Formula	Symmetry	Functional	Result
MnSrTeO6	P312, #149	r²SCAN+U	root-mean-square displacement of oxygen along the c axis at 298 K 0.091 Å; rms vibrational amplitude of oxygen in a direction perpendicular to c at 298 K 0.083 Å
SrPuO4 (strontium plutonium oxide)	C2/m, #12	DFT-r2SCAN	rms displacement of Sr along the a axis at 298 K 0.075 Å; RMS atomic displacement (Sr, b axis, 298 K) 0.077 Å; root-mean-square displacement of strontium along the c axis at 298 K 0.071 Å; rms displacement of Pu along the a axis at 298 K 0.060 Å; RMS atomic displacement (Pu, b axis, 298 K) 0.061 Å; root-mean-square displacement of plutonium along the c axis at 298 K 0.054 Å
LaLuO3	Pnma	DFT-r2SCAN	rms displacement of La along the a axis at 298 K 0.072 Å; RMS atomic displacement (La, b axis, 298 K) 0.084 Å; root-mean-square displacement of lanthanum along the c axis at 298 K 0.077 Å; rms displacement of Lu along the a axis at 298 K 0.062 Å; RMS atomic displacement (Lu, b axis, 298 K) 0.064 Å; root-mean-square displacement of lutetium along the c axis at 298 K 0.063 Å
Cu6TaNbS8	P-4m2	DFT-r2SCAN	root-mean-square displacement of copper along the c axis at 298 K 0.121 Å; rms vibrational amplitude of copper in a direction perpendicular to c at 298 K 0.121 Å; root-mean-square displacement of tantalum along the c axis at 298 K 0.076 Å; rms vibrational amplitude of tantalum in a direction perpendicular to c at 298 K 0.077 Å; root-mean-square displacement of niobium along the c axis at 298 K 0.077 Å; rms vibrational amplitude of niobium in a direction perpendicular to c at 298 K 0.077 Å
6R-lead iodide	R-3m, #166	r²SCAN+rVV10	root-mean-square displacement of lead along the c axis at 298 K 0.206 Å; rms vibrational amplitude of lead in a direction perpendicular to c at 298 K 0.158 Å; root-mean-square displacement of iodine along the c axis at 298 K 0.168 Å; rms vibrational amplitude of iodine in a direction perpendicular to c at 298 K 0.182 Å
Tb2FeC4 (terbium iron carbide)	Ibam, #72	DFT-r2SCAN	rms displacement of C along the a axis at 298 K 0.069 Å; RMS atomic displacement (C, b axis, 298 K) 0.077 Å; root-mean-square displacement of carbon along the c axis at 298 K 0.075 Å
SrMn(SeO4)2	R-3	r²SCAN+U	root-mean-square displacement of strontium along the c axis at 298 K 0.134 Å; rms vibrational amplitude of strontium in a direction perpendicular to c at 298 K 0.129 Å; root-mean-square displacement of manganese along the c axis at 298 K 0.105 Å; rms vibrational amplitude of manganese in a direction perpendicular to c at 298 K 0.097 Å; root-mean-square displacement of selenium along the c axis at 298 K 0.094 Å; rms vibrational amplitude of selenium in a direction perpendicular to c at 298 K 0.085 Å
K2AsH	Cmcm, #63	r²SCAN+rVV10	rms displacement of K along the a axis at 298 K 0.177 Å; RMS atomic displacement (K, b axis, 298 K) 0.171 Å; root-mean-square displacement of potassium along the c axis at 298 K 0.171 Å; rms displacement of As along the a axis at 298 K 0.166 Å; RMS atomic displacement (As, b axis, 298 K) 0.154 Å; root-mean-square displacement of arsenic along the c axis at 298 K 0.158 Å
ZrSe2S	P21/m	r²SCAN+rVV10	rms displacement of S along the a axis at 298 K 0.100 Å; RMS atomic displacement (S, b axis, 298 K) 0.103 Å; root-mean-square displacement of sulfur along the c axis at 298 K 0.116 Å
FeZn2SbO6	R3, #146	r²SCAN+U	root-mean-square displacement of oxygen along the c axis at 298 K 0.082 Å; rms vibrational amplitude of oxygen in a direction perpendicular to c at 298 K 0.072 Å
Ca2SiSe4	Pnma	r²SCAN+rVV10	rms displacement of Se along the a axis at 298 K 0.125 Å; RMS atomic displacement (Se, b axis, 298 K) 0.123 Å; root-mean-square displacement of selenium along the c axis at 298 K 0.110 Å
Mo-Ru compound MoRu7	P-6m2, #187	DFT-r2SCAN	root-mean-square displacement of molybdenum along the c axis at 298 K 0.054 Å; rms vibrational amplitude of molybdenum in a direction perpendicular to c at 298 K 0.049 Å; root-mean-square displacement of ruthenium along the c axis at 298 K 0.051 Å; rms vibrational amplitude of ruthenium in a direction perpendicular to c at 298 K 0.049 Å
LaInTeO6	P-31c	DFT-r2SCAN	root-mean-square displacement of lanthanum along the c axis at 298 K 0.068 Å; rms vibrational amplitude of lanthanum in a direction perpendicular to c at 298 K 0.085 Å; root-mean-square displacement of indium along the c axis at 298 K 0.095 Å; rms vibrational amplitude of indium in a direction perpendicular to c at 298 K 0.066 Å; root-mean-square displacement of tellurium along the c axis at 298 K 0.071 Å; rms vibrational amplitude of tellurium in a direction perpendicular to c at 298 K 0.060 Å
wolframite indium tantalate	-	DFT-r2SCAN	rms displacement of In along the a axis at 298 K 0.064 Å; RMS atomic displacement (In, b axis, 298 K) 0.067 Å; root-mean-square displacement of indium along the c axis at 298 K 0.063 Å; rms displacement of Ta along the a axis at 298 K 0.059 Å; RMS atomic displacement (Ta, b axis, 298 K) 0.058 Å; root-mean-square displacement of tantalum along the c axis at 298 K 0.056 Å
CdCs4Sb2Cl12	R-3m, #166	r²SCAN+rVV10	root-mean-square displacement of chlorine along the c axis at 298 K 0.188 Å; rms vibrational amplitude of chlorine in a direction perpendicular to c at 298 K 0.196 Å
YbIn2Se4 (ytterbium indium selenide)	Cccm, #66	r²SCAN+rVV10	rms displacement of Yb along the a axis at 298 K 0.140 Å; RMS atomic displacement (Yb, b axis, 298 K) 0.132 Å; root-mean-square displacement of ytterbium along the c axis at 298 K 0.111 Å; rms displacement of In along the a axis at 298 K 0.091 Å; RMS atomic displacement (In, b axis, 298 K) 0.136 Å; root-mean-square displacement of indium along the c axis at 298 K 0.131 Å
Y2BaSi2O7F2	P-1, #2	DFT-r2SCAN	rms displacement of F along the a axis at 298 K 0.114 Å; RMS atomic displacement (F, b axis, 298 K) 0.104 Å; root-mean-square displacement of fluorine along the c axis at 298 K 0.115 Å
barringerite (diiron phosphide)	-	DFT-r2SCAN	root-mean-square displacement of iron along the c axis at 298 K 0.069 Å; rms vibrational amplitude of iron in a direction perpendicular to c at 298 K 0.066 Å; root-mean-square displacement of phosphorus along the c axis at 298 K 0.066 Å; rms vibrational amplitude of phosphorus in a direction perpendicular to c at 298 K 0.066 Å
PdSnS	Pca21	DFT-r2SCAN	rms displacement of S along the a axis at 298 K 0.077 Å; RMS atomic displacement (S, b axis, 298 K) 0.078 Å; root-mean-square displacement of sulfur along the c axis at 298 K 0.078 Å
CsYZnSe3 (cesium yttrium zinc selenide)	Cmcm, #63	r²SCAN+rVV10	rms displacement of Cs along the a axis at 298 K 0.133 Å; RMS atomic displacement (Cs, b axis, 298 K) 0.128 Å; root-mean-square displacement of cesium along the c axis at 298 K 0.179 Å; rms displacement of Y along the a axis at 298 K 0.088 Å; RMS atomic displacement (Y, b axis, 298 K) 0.120 Å; root-mean-square displacement of yttrium along the c axis at 298 K 0.091 Å
SrP8N14	Cmcm, #63	DFT-r2SCAN	rms displacement of Sr along the a axis at 298 K 0.096 Å; RMS atomic displacement (Sr, b axis, 298 K) 0.089 Å; root-mean-square displacement of strontium along the c axis at 298 K 0.084 Å; rms displacement of P along the a axis at 298 K 0.054 Å; RMS atomic displacement (P, b axis, 298 K) 0.054 Å; root-mean-square displacement of phosphorus along the c axis at 298 K 0.056 Å
TlDyTe2 (thallium dysprosium telluride)	R-3m, #166	r²SCAN+rVV10	root-mean-square displacement of thallium along the c axis at 298 K 0.145 Å; rms vibrational amplitude of thallium in a direction perpendicular to c at 298 K 0.153 Å; root-mean-square displacement of dysprosium along the c axis at 298 K 0.111 Å; rms vibrational amplitude of dysprosium in a direction perpendicular to c at 298 K 0.094 Å; root-mean-square displacement of tellurium along the c axis at 298 K 0.105 Å; rms vibrational amplitude of tellurium in a direction perpendicular to c at 298 K 0.099 Å
EuZnSbF	P4/nmm	DFT-r2SCAN	root-mean-square displacement of europium along the c axis at 298 K 0.128 Å; rms vibrational amplitude of europium in a direction perpendicular to c at 298 K 0.102 Å; root-mean-square displacement of zinc along the c axis at 298 K 0.139 Å; rms vibrational amplitude of zinc in a direction perpendicular to c at 298 K 0.123 Å; root-mean-square displacement of antimony along the c axis at 298 K 0.115 Å; rms vibrational amplitude of antimony in a direction perpendicular to c at 298 K 0.104 Å
rubidium hydrogen sulfate	P2_1/c, #14	DFT-r2SCAN	rms displacement of S along the a axis at 298 K 0.133 Å; RMS atomic displacement (S, b axis, 298 K) 0.128 Å; root-mean-square displacement of sulfur along the c axis at 298 K 0.136 Å; rms displacement of O along the a axis at 298 K 0.179 Å; RMS atomic displacement (O, b axis, 298 K) 0.179 Å; root-mean-square displacement of oxygen along the c axis at 298 K 0.184 Å